DFT results

r2SCAN meta-GGA run on YNiAl [P-62m] finished: V/N = 18.1 Å³ per atom
r2SCAN meta-GGA run on Sc4MgAl8 [R3m] finished: V/N = 18.5 Å³ per atom